With r²SCAN, we obtain for a pair made of C incorporated on the B sublattice and C incorporated on the B sublattice (CB–CB) in c-BN (charge state 0) a Bader charge of N (one atom 1.3 Å from the defect's centre) of -1.46 e, a Bader charge of N (mean over 4 atoms 1.9 Å from the defect's centre) of -1.80 e, a Bader charge of B (mean over 2 atoms 2.1 Å from the defect's centre) of 2.20 e, a Bader charge of N (one atom 2.4 Å from the defect's centre) of -2.19 e, a Bader charge of B (mean over 4 atoms 2.9 Å from the defect's centre) of 2.20 e and a Bader charge of N (mean over 2 atoms 3.0 Å from the defect's centre) of -2.17 e.
With r²SCAN, we obtain for a pair made of B incorporated on the Al sublattice and Zr incorporated on the Al sublattice (BAl–ZrAl) in wurtzite AlN in P6_3mc (charge state +1) a Bader charge of N (one atom 1.1 Å from the defect's centre) of -2.12 e, a Bader charge of N (one atom 2.2 Å from the defect's centre) of -2.31 e, a Bader charge of N (one atom 2.3 Å from the defect's centre) of -2.32 e, a Bader charge of N (mean over 2 atoms 2.6 Å from the defect's centre) of -2.19 e, a Bader charge of Al (one atom 2.6 Å from the defect's centre) of 2.39 e and a Bader charge of N (one atom 3.0 Å from the defect's centre) of -2.33 e.
With r²SCAN on r²SCAN+rVV10 geometries, we obtain for an N atom (in C6H18N3Sn; bonded to 2 C and Sn; one of 3 alike) of the adsorbed product of the step N-H* + Sn(NMe2)4 → N-Sn(NMe2)3* + HNMe2 on α-cristobalite SiO2(101) with 4.9 NH2 per nm² (coverage 0.61 per nm²) (remark: one of several forms of this termination; the surface is metastable, as it has a lower form; the product may have lower forms) a Bader charge of N (ground state) of -1.27 e, a Bader charge of N (with the core hole, counting its charge) of -1.18 e, an adsorbate's gain of Bader electrons with the core hole (which overstates the charge transfer) of 0.13 and a range of the initial-state N 1s shifts over the like atoms (highest less lowest) of 0.18 eV.
Calculations on an N atom (in C6H17HfN2O; bonded to 2 C and Hf) of the adsorbed product of the step O-Hf(NEtMe)3* + H2O → O-Hf(NEtMe)2(OH)* + HNEtMe (earlier: Hf(NEtMe)4 binds at O-H and loses NEtMe as HNEtMe) on non-crystalline InGaZnO4 carrying 6.9 OH per nm² of surface (surface coverage 0.86 nm⁻²) with r²SCAN on r²SCAN+rVV10 geometries (remark: one small patch, and a learned potential made the glass; the surface is metastable, as it has a lower form; the product may have lower forms) yield a Bader charge of N (ground state) of -1.29 e, a Bader charge of N (with the core hole, counting its charge) of -1.20 e and an adsorbate's gain of Bader electrons with the core hole (which overstates the charge transfer) of 0.19.
With r²SCAN on r²SCAN+rVV10 geometries, we obtain for an N atom (in C4H13N2Si; bonded to 2 C and Si) of the adsorbed product of the step O-H* + SiH(NMe2)3 → O-SiH(NMe2)2* + HNMe2 on surface-hydroxylated m-ZrO2(-111) (4.5 OH_br/nm²) (surface coverage 0.75 nm⁻²) (remark: the product may have lower forms) a Bader charge of N (ground state) of -1.55 e, a Bader charge of N (with the core hole, counting its charge) of -1.33 e and an adsorbate's gain of Bader electrons with the core hole (which overstates the charge transfer) of 0.13.
Calculations on an N atom (in a molecule with no bond to the surface; bonded to 2 N; accepting an H bond from O) of intact adsorbed benzotriazole on hydroxylated α-Al2O3(0001) (15.3 bridging OH/nm²) (surface coverage 0.73 nm⁻²) with r²SCAN on r²SCAN+rVV10 geometries yield a Bader charge of N (ground state) of -0.08 e, a Bader charge of N (with the core hole, counting its charge) of -0.36 e and an adsorbate's gain of Bader electrons with the core hole (which overstates the charge transfer) of 0.10.
Calculations on a pair made of In incorporated on the Ga sublattice and Mg incorporated on the Ga sublattice (InGa–MgGa) in wurtzite GaN (charge state -1) with r²SCAN yield a Bader charge of N (one atom 3.6 Å from the defect's centre) of -1.61 e, a Bader charge of Ga (one atom 3.9 Å from the defect's centre) of 1.60 e, a Bader charge of Ga (mean over 2 atoms 4.2 Å from the defect's centre) of 1.61 e, a Bader charge of Ga (mean over 2 atoms 4.5 Å from the defect's centre) of 1.61 e and a Bader charge of N (one atom 4.6 Å from the defect's centre) of -1.62 e.
Calculations on an N atom (bonded to 2 H and N) of intact adsorbed N2H4 on clean Ge(100)-p(2×2) with buckled dimers (surface coverage 0.78 nm⁻²) with r²SCAN on r²SCAN+rVV10 geometries (remark: less sure, as electrons probably drifted into a level that the hole pulls down) yield a Bader charge of N (with the core hole, counting its charge) of -0.91 e and an adsorbate's gain of Bader electrons with the core hole (which overstates the charge transfer) of 0.33.
Calculations on an N atom (bonded to 2 C and Si) of intact adsorbed SiH3(NEt2) on Ru(0001), with a quarter layer of O in hcp hollows (2×2) (coverage 0.99 per nm²) with r²SCAN on r²SCAN+rVV10 geometries (remark: at best metastable, as a reacted form is lower) yield a Bader charge of N (ground state) of -1.56 e.
With r²SCAN, we obtain for an N atom (bonded to 6 Ti at 2.09 to 2.13 Å; 3.5 Å from the defect's centre; 2.1 Å into the electrode from the electrode's outer plane against the amorphous HfO2) at interstitial H (3.2 Å into the electrode from the electrode's outer plane against the amorphous HfO2) in a stack of HfO2/SiO2 (both amorphous) between (001)-oriented TiN electrodes with O added at an areal density of 1.7 nm⁻² (remark: one small model of the interface; the stack has a lower, rebuilt form) a Bader charge of N (ground state) of -1.82 e.
Calculations on a pair made of Hf incorporated on the Si sublattice and a missing N atom (HfSi–VN) in β-Si3N4 (charge -3, on the N site with 3 Si at 1.73 to 1.74 Å, atom: N with 2 Si at 1.65 to 1.67 Å and 1 Hf at 2.05 Å, 2.1 Å from the defect) with r²SCAN (remark: the vacancy's electrons may be shared out unevenly) yield a Bader charge of N (ground state) of -2.19 e and a change in the Bader charge of N (from the perfect crystal) of 0.12 e.
Calculations on an N atom (bonded to 5 Ta of the surface) of adsorbed atomic N on bare Ta(110) (coverage 0.81 per nm²) with r²SCAN on r²SCAN+rVV10 geometries yield a Bader charge of N (ground state) of -1.68 e, a Bader charge of N (with the core hole, counting its charge) of -1.39 e and an adsorbate's gain of Bader electrons with the core hole (which overstates the charge transfer) of 0.72.
With r²SCAN, we obtain for an additional N atom in a-TaC (single supercell, lowest-energy position, d(Ta) = 1.92, 2.05, 2.06 Å) (remark: a most stable site has a host atom moved to another place, and a lower one may have been missed; a learned potential made the glass) a Bader charge of N of -1.51 e, a rough partial volume of N of 3.8 Å³ and a largest displacement of a host atom (one of C) of 5.10 Å.
With r²SCAN, we obtain for an additional N atom in a-Ta50C25N25 (single model, ground-state site, Ta neighbours (2.02, 2.06, 2.12, 2.27, 2.58 Å)) (remark: a most stable site has a host atom moved to another place, and a lower one may have been missed; a learned potential made the glass) a Bader charge of N of -1.62 e, a rough partial volume of N of 1.5 Å³ and a largest displacement of a host atom (one of C) of 3.10 Å.
With r²SCAN on r²SCAN+rVV10 geometries, we obtain for an N atom (in C6H18N3O3Ti; bonded to 2 C and Ti; one of 3 alike) of the adsorbed product of the step O-Ti(NMe2)3* + O3 → O-Ti(NMe2)2(NMeCH2-OOOH)* (earlier: Ti(NMe2)4 binds at O-H and loses NMe2 as HNMe2) on hydroxylated anatase TiO2(001), with 4.7 terminal OH per nm² (coverage 0.78 per nm²) (remark: the real surface's full reconstruction is left out; the product may have lower forms) a Bader charge of N (ground state) of -1.30 e, a Bader charge of N (with the core hole, counting its charge) of -1.21 e, an adsorbate's gain of Bader electrons with the core hole (which overstates the charge transfer) of 0.15 and a range of the initial-state N 1s shifts over the like atoms (highest less lowest) of 0.20 eV.
Calculations on an N atom (bonded to 2 C and Hf, and to Si of the surface; one of 2 alike) of intact adsorbed Hf(NMe2)4 on bare NiSi(010), in the setting Pnma, whose b is the shortest axis (coverage 0.44 per nm²) with r²SCAN on r²SCAN+rVV10 geometries (remark: the thin slab distorts; the surface is metastable, as it has a lower form; partly dissociated, with a bond stretched by over 18%) yield a Bader charge of N (ground state) of -1.52 e, a Bader charge of N (with the core hole, counting its charge) of -1.34 e, an adsorbate's gain of Bader electrons with the core hole (which overstates the charge transfer) of 0.44 and a range of the initial-state N 1s shifts over the like atoms (highest less lowest) of 0.08 eV.